Computed values

crystal, space group, theory, remark, result
nickel monosilicide, C2/m, DFT (r2SCAN), -, elastic constant (C44) 108 GPa; elastic constant (C55) 54.8 GPa; elastic constant (C66) 97.4 GPa; elastic constant (C15) -44.8 GPa; elastic constant (C25) -13.2 GPa; elastic constant (C35) 30.1 GPa
Ru3Co3Y2B4, P2/m, DFT (r2SCAN), -, elastic constant (C44) 125 GPa; elastic constant (C55) 110 GPa; elastic constant (C66) 114 GPa; elastic constant (C15) 6.2 GPa; elastic constant (C25) 1.4 GPa; elastic constant (C35) 1.9 GPa
Mg2MoO4(SeO3), P21, DFT (r2SCAN), -, elastic constant (C44) 39.2 GPa; elastic constant (C55) 31.9 GPa; elastic constant (C66) 24.1 GPa; elastic constant (C15) 2.4 GPa; elastic constant (C25) 16.4 GPa; elastic constant (C35) 5.1 GPa
GaCu2IrSc4, R-3m, DFT (r2SCAN), -, elastic constant (C11) 181 GPa; elastic constant (C12) 81.9 GPa; elastic constant (C13) 63.1 GPa; elastic constant (C33) 203 GPa; elastic constant (C44) 48.1 GPa; elastic constant (C14) -14.7 GPa
Ga3PtLa3, C2/m, DFT (r2SCAN), -, elastic constant (C46) 12.2 GPa
chromium thiophosphate, C2/m, r2SCAN+rVV10, -, elastic constant (C44) 7.7 GPa; elastic constant (C55) 13.4 GPa; elastic constant (C66) 53.2 GPa; elastic constant (C15) 2.1 GPa; elastic constant (C25) 4.5 GPa; elastic constant (C35) -2.2 GPa
Sr2MgZn, P4/mmm, DFT (r2SCAN), -, elastic constant (C11) 38.2 GPa; elastic constant (C12) 15.4 GPa; elastic constant (C13) 18.2 GPa; elastic constant (C33) 32.5 GPa; elastic constant (C44) 22.2 GPa; elastic constant (C66) 17.4 GPa
Ca2CoTaO6, P21/m, r2SCAN+U, -, elastic constant (C44) 103 GPa; elastic constant (C55) 79.2 GPa; elastic constant (C66) 87.7 GPa; elastic constant (C15) 2.0 GPa; elastic constant (C25) -5.2 GPa; elastic constant (C35) 1.8 GPa
C20H14ClN, P-1, r2SCAN+rVV10, -, elastic constant (C11) 13.7 GPa; elastic constant (C12) 11.4 GPa; elastic constant (C13) 4.8 GPa; elastic constant (C22) 15.2 GPa; elastic constant (C23) 4.2 GPa; elastic constant (C33) 25.0 GPa
IrSrGe2, Cmcm, DFT (r2SCAN), -, elastic constant (C44) 35.0 GPa; elastic constant (C55) 26.0 GPa; elastic constant (C66) 35.4 GPa
Nb3ZrC4, Cmmm, DFT (r2SCAN), -, elastic constant (C11) 550 GPa; elastic constant (C12) 125 GPa; elastic constant (C13) 194 GPa; elastic constant (C22) 635 GPa; elastic constant (C23) 122 GPa; elastic constant (C33) 552 GPa
AlZn2Ir2NiTi3, Amm2, DFT (r2SCAN), -, elastic constant (C11) 234 GPa; elastic constant (C12) 125 GPa; elastic constant (C13) 128 GPa; elastic constant (C22) 286 GPa; elastic constant (C23) 144 GPa; elastic constant (C33) 284 GPa
La3MnIn3Ge2, P-62m, DFT (r2SCAN), -, elastic constant (C11) 103 GPa; elastic constant (C12) 41.0 GPa; elastic constant (C13) 45.8 GPa; elastic constant (C33) 123 GPa; elastic constant (C44) 57.6 GPa
Bi2Ca2O7, Imma, DFT (r2SCAN), -, elastic constant (C44) 73.4 GPa; elastic constant (C55) 62.5 GPa; elastic constant (C66) 74.4 GPa
Ir2Mg5Sr, Immm, DFT (r2SCAN), -, elastic constant (C11) 95.9 GPa; elastic constant (C12) 39.7 GPa; elastic constant (C13) 27.2 GPa; elastic constant (C22) 122 GPa; elastic constant (C23) 30.0 GPa; elastic constant (C33) 82.7 GPa
(C10H6)(C8H4N2), P-1, r2SCAN+rVV10, -, elastic constant (C24) -12.9 GPa; elastic constant (C25) 9.5 GPa; elastic constant (C26) -7.9 GPa; elastic constant (C34) -10.8 GPa; elastic constant (C35) 6.7 GPa; elastic constant (C36) -9.5 GPa
TiAsSe, Immm, DFT (r2SCAN), -, elastic constant (C11) 175 GPa; elastic constant (C12) 30.5 GPa; elastic constant (C13) 77.3 GPa; elastic constant (C22) 275 GPa; elastic constant (C23) 46.3 GPa; elastic constant (C33) 177 GPa
TiAgTeO6, C2/c, DFT (r2SCAN), -, elastic constant (C11) 255 GPa; elastic constant (C12) 121 GPa; elastic constant (C13) 56.4 GPa; elastic constant (C22) 197 GPa; elastic constant (C23) 33.8 GPa; elastic constant (C33) 108 GPa
Sr2PdSn2, C2/m, DFT (r2SCAN), -, elastic constant (C11) 69.6 GPa; elastic constant (C12) 32.4 GPa; elastic constant (C13) 32.1 GPa; elastic constant (C22) 89.7 GPa; elastic constant (C23) 35.2 GPa; elastic constant (C33) 81.0 GPa
Sn2Zr3Hf, P-4m2, DFT (r2SCAN), -, elastic constant (C11) 125 GPa; elastic constant (C12) 103 GPa; elastic constant (C13) 77.1 GPa; elastic constant (C33) 215 GPa; elastic constant (C44) 44.9 GPa; elastic constant (C66) 72.4 GPa
BaAg2SnS4, I222, DFT (r2SCAN), -, elastic constant (C44) 14.6 GPa; elastic constant (C55) 16.7 GPa; elastic constant (C66) 18.8 GPa
Sc5YN6, C2/m, DFT (r2SCAN), -, elastic constant (C11) 417 GPa; elastic constant (C12) 100 GPa; elastic constant (C13) 91.4 GPa; elastic constant (C22) 415 GPa; elastic constant (C23) 91.8 GPa; elastic constant (C33) 426 GPa
Ga8FeSc2, P4/mmm, DFT (r2SCAN), -, elastic constant (C11) 173 GPa; elastic constant (C12) 31.7 GPa; elastic constant (C13) 56.0 GPa; elastic constant (C33) 168 GPa; elastic constant (C44) 51.1 GPa; elastic constant (C66) 46.3 GPa
NbMnSr2O6, I4/m, r2SCAN+U, -, elastic constant (C16) 7.5 GPa
Al5Cu4La2, Fmmm, DFT (r2SCAN), -, elastic constant (C11) 151 GPa; elastic constant (C12) 61.7 GPa; elastic constant (C13) 87.8 GPa; elastic constant (C22) 112 GPa; elastic constant (C23) 47.2 GPa; elastic constant (C33) 106 GPa
Sn2NiLa6, P-62m, DFT (r2SCAN), -, elastic constant (C11) 61.6 GPa; elastic constant (C12) 26.5 GPa; elastic constant (C13) 37.5 GPa; elastic constant (C33) 72.2 GPa; elastic constant (C44) 24.0 GPa
Ba2CaP2O8, C2/m, DFT (r2SCAN), elastically unstable, elastic constant (C46) -10.3 GPa
ScMgBa2Se5, Cmc21, r2SCAN+rVV10, -, elastic constant (C11) 74.5 GPa; elastic constant (C12) 29.0 GPa; elastic constant (C13) 36.8 GPa; elastic constant (C22) 47.8 GPa; elastic constant (C23) 30.5 GPa; elastic constant (C33) 58.1 GPa
AlBa3S4Br, Pnma, r2SCAN+rVV10, -, elastic constant (C11) 73.0 GPa; elastic constant (C12) 27.2 GPa; elastic constant (C13) 28.9 GPa; elastic constant (C22) 92.7 GPa; elastic constant (C23) 36.1 GPa; elastic constant (C33) 62.9 GPa
MnSrTeO6, P312, r2SCAN+U, -, elastic constant (C11) 242 GPa; elastic constant (C12) 103 GPa; elastic constant (C13) 58.6 GPa; elastic constant (C33) 126 GPa; elastic constant (C44) 44.8 GPa; elastic constant (C15) -18.0 GPa
ThCr2Si2-type Co2SrSi2, -, DFT (r2SCAN), -, elastic constant (C11) 220 GPa; elastic constant (C12) 60.3 GPa; elastic constant (C13) 53.0 GPa; elastic constant (C33) 74.8 GPa; elastic constant (C44) 83.1 GPa; elastic constant (C66) 94.3 GPa
rhombohedral Al4C3, R-3m, DFT (r2SCAN), -, elastic constant (C11) 348 GPa; elastic constant (C12) 119 GPa; elastic constant (C13) 54.9 GPa; elastic constant (C33) 389 GPa; elastic constant (C44) 116 GPa; elastic constant (C14) -14.8 GPa